Computed values

glassy tin indium gallium oxide (Sn$_{0.63}$In$_{0.29}$Ga$_{0.08}$O$_{1.815}$) by r2SCAN+rVV10 (remark: a learned potential made the glass) -> density 6.638 g/cm³, Young's modulus 125 GPa, mean coordination of the cations 5.75, mean bond length 2.084 Å, formation energy -1.78 eV/atom
amorphous Ge36Te42Se22 by r2SCAN with HSE06's shift (remark: a learned potential made the glass) -> refractive index at 1550 nm 3.601
amorphous Ti64Al31Ge5 oxide by r²SCAN (remark: a learned potential made the glass) -> static dielectric constant 20.7
glassy Al$_{0.53}$Ba$_{0.47}$O$_{x}$ by r2SCAN+rVV10 (remark: a learned potential made the glass) -> density 4.350 g/cm³, Young's modulus 63.4 GPa, mean coordination of the cations 5.28, mean bond length 2.359 Å, formation energy -3.20 eV/atom
glassy Ge–Te–Se (32 at.% Ge, 58 at.% Te and 10 at.% Se) by r2SCAN with HSE06's shift (remark: a learned potential made the glass; this method failed a lab check: Tauc gap, between like materials) -> calculated Tauc gap 0.642 eV
glassy Si-B-O-N (cation ratio Si:B = 70:30, N/(N+O) = 0.43) by r2SCAN+rVV10 (remark: a learned potential made the glass) -> density 2.512 g/cm³, Young's modulus 126 GPa, mean coordination of the cations 3.69, mean bond length 1.620 Å, formation energy -1.96 eV/atom
amorphous In85Sn15 oxide by r2SCAN with HSE06's shift (remark: a learned potential made the glass) -> refractive index at 633 nm 2.156
amorphous Al54Mg23Si23 oxide by r2SCAN with HSE06's shift (remark: a learned potential made the glass) -> calculated Tauc gap 5.67 eV, refractive index at 633 nm 1.627
amorphous Ni54Ti27Zr19 by r²SCAN (remark: a learned potential made the glass) -> density 7.153 g/cm³, mean coordination 12.1, mean bond length 2.730 Å, formation energy -0.311 eV/atom
amorphous As28Ge21Te29Se22 by r2SCAN with HSE06's shift (remark: a learned potential made the glass) -> refractive index at 1550 nm 3.483
glassy Hf-Si-Zr-O-N (cation ratio Hf:Si:Zr = 53:40:7, N/(N+O) = 0.34) by r2SCAN with HSE06's shift (remark: a learned potential made the glass) -> calculated Tauc gap 3.85 eV, refractive index at 633 nm 2.113
glassy aluminum yttrium oxide (Y/(Al+Y) = 0.28) by r2SCAN with HSE06's shift (remark: a learned potential made the glass) -> calculated Tauc gap 5.84 eV, refractive index at 633 nm 1.772
amorphous Fe63Ta20B17 by r²SCAN (remark: a learned potential made the glass) -> density 10.18 g/cm³, mean coordination 12.2, mean bond length 2.571 Å, formation energy 0.0376 eV/atom
glassy Ge–As–P–Te (40 at.% Ge, 20 at.% As, 9 at.% P and 31 at.% Te) by r2SCAN with HSE06's shift (remark: a learned potential made the glass) -> refractive index at 1550 nm 4.649
amorphous Al54Si37Ta9 oxide by HSE (remark: a learned potential made the glass) -> calculated gap with tail states 5.12 eV
glassy tin zinc indium oxide (Sn$_{0.49}$Zn$_{0.44}$In$_{0.07}$O$_{1.525}$) by r2SCAN+rVV10 (remark: a learned potential made the glass) -> density 6.383 g/cm³, Young's modulus 122 GPa, mean coordination of the cations 5.27, mean bond length 2.057 Å, formation energy -1.71 eV/atom
glassy Ge–Se (13 at.% Ge and 87 at.% Se) by r2SCAN with HSE06's shift (remark: a learned potential made the glass) -> refractive index at 1550 nm 2.506
amorphous Al66Si34 oxynitride with 16% N by r²SCAN (remark: a learned potential made the glass) -> static dielectric constant 7.22
glassy Hf-Si-O-N (cation ratio Hf:Si = 72:28, N/(N+O) = 0.17) by r2SCAN with HSE06's shift (remark: a learned potential made the glass) -> calculated Tauc gap 4.43 eV, refractive index at 633 nm 2.065
glassy In$_{0.37}$Si$_{0.26}$Sn$_{0.2}$Ga$_{0.17}$O$_{x}$ by r2SCAN+rVV10 (remark: a learned potential made the glass) -> density 5.402 g/cm³, Young's modulus 105 GPa, mean coordination of the cations 5.09, mean bond length 1.989 Å, formation energy -2.13 eV/atom
glassy Ge–Se (45 at.% Ge and 55 at.% Se) by r2SCAN with HSE06's shift (remark: a learned potential made the glass) -> refractive index at 1550 nm 3.099
glassy tin indium zinc oxide (Sn$_{0.53}$In$_{0.35}$Zn$_{0.12}$O$_{1.705}$) by r2SCAN with HSE06's shift (remark: a learned potential made the glass) -> refractive index at 633 nm 2.111
glassy Si-Zr-B-O-N (cation ratio Si:Zr:B = 70:21:9, N/(N+O) = 0.16) by r²SCAN (remark: a learned potential made the glass) -> static dielectric constant 6.87
glassy zirconium titanium hafnium oxide (Ti/(Zr+Ti+Hf) = 0.31, Hf/(Zr+Ti+Hf) = 0.27) by r²SCAN (remark: a learned potential made the glass) -> static dielectric constant 22.0
glassy Ga–Ge–Te (22 at.% Ga, 31 at.% Ge and 47 at.% Te) by r2SCAN with HSE06's shift (remark: a learned potential made the glass; this method failed a lab check: Tauc gap, between like materials) -> calculated Tauc gap 0.635 eV
glassy TaBaO$_{x}$ (Ta:Ba = 94:6) by r2SCAN with HSE06's shift (remark: a learned potential made the glass) -> calculated Tauc gap 4.65 eV, refractive index at 633 nm 2.049
glassy Ge–Se–S (18 at.% Ge, 24 at.% Se and 58 at.% S) by r2SCAN with HSE06's shift (remark: a learned potential made the glass) -> refractive index at 1550 nm 2.225
amorphous La46Al35Hf19 oxynitride with 40% N by r2SCAN with HSE06's shift (remark: a learned potential made the glass) -> calculated Tauc gap 3.48 eV, refractive index at 633 nm 2.178
glassy Ge–As–Sb–Se (12 at.% Ge, 18 at.% As, 25 at.% Sb and 45 at.% Se) by r2SCAN with HSE06's shift (remark: a learned potential made the glass; this method failed a lab check: Tauc gap, between like materials) -> calculated Tauc gap 1.00 eV
glassy indium zinc tin oxide (In$_{0.61}$Zn$_{0.29}$Sn$_{0.1}$O$_{1.405}$) by r²SCAN (remark: a learned potential made the glass) -> static dielectric constant 16.4
glassy Al-Mg-O-N (cation ratio Al:Mg = 75:25, N/(N+O) = 0.24) by r2SCAN with HSE06's shift (remark: a learned potential made the glass) -> calculated Tauc gap 4.25 eV, refractive index at 633 nm 1.767
glassy Ti$_{0.39}$Ge$_{0.32}$Ta$_{0.29}$O$_{x}$ by r²SCAN (remark: a learned potential made the glass) -> static dielectric constant 15.9